Computed values

## CsLi2Cu2Br6 [C2/m]
r²SCAN+U+rVV10 results
states at the Fermi level: 0.11 per eV per atom

## Sr2Pt4Zn3Ga [No. 115]
r2SCAN results
absorption of a small sphere in water (400 to 700 nm): 22 μm²/μm³
absorption of a small sphere in water (700 to 1350 nm): 4.8 μm²/μm³

## Pd2Pt5Si3 [No. 36]
r2SCAN results
formation energy: -0.6 eV/atom

## Hf2CoIr2CuGa2 [P-4m2]
r2SCAN results
electrons per atom (filled shells, Hf 5d): 3.1
band centre from the Fermi level (filled shells, Hf 5d): -3.24 eV
electrons per atom (filled shells, Co 3d): 7.8
band centre from the Fermi level (filled shells, Co 3d): -2.34 eV
electrons per atom (filled shells, Ir 5d): 8.0
band centre from the Fermi level (filled shells, Ir 5d): -3.23 eV

## CaLa4Te5 [I4/mmm]
r²SCAN+rVV10 results
resistivity times mean free path along worst axis: 34.9 ×10⁻¹⁶ Ω m²

## Ni4RuAl5 [No. 123]
r2SCAN results
absorption of a small sphere in water (400 to 700 nm): 23 μm²/μm³
absorption of a small sphere in water (700 to 1350 nm): 7.4 μm²/μm³

## Sc3PdO [No. 63]
r2SCAN results
colour CIELAB (L*): 76
colour CIELAB (a*): 3
colour CIELAB (b*): 18
colour CIELAB (C*): 19

## PdGaGe [F-43m]
r2SCAN results
mean Bader basin volume (Pd): 19.3 Å³
mean Bader basin volume (Ga): 15.2 Å³
mean Bader basin volume (Ge): 18.2 Å³